crystal & symmetry & case & theory & remark & result \\
\hline
EuAgP (10$\bar{1}$0) surface & P6$_{3}$/mmc, #194 & terminated by a half layer of Eu over AgP & r²SCAN & - & moment within spheres of topmost atoms (Eu) 6.87 μB \\
K$_{2}$PdAs$_{2}$ (110) surface & Cmcm, #63 & terminated by K over As & r2SCAN+rVV10 & - & outer atoms move out from slab middle (K) -0.21 Å \\
epsilon-HfH$_{2}$ & I4/mmm, #139 & dilute limit of As doping & r²SCAN & it replaces H & heat of solution at saturation 5.01 eV; change of volume 19.7 Å³ per solute atom \\
SrCuAs & P6$_{3}$/mmc, #194 & La on the Sr site, optimal growth conditions for forming the defect & r2SCAN with HSE06 band edges & - & formation energy with Fermi level at valence band top (charge +1) 0.53 eV \\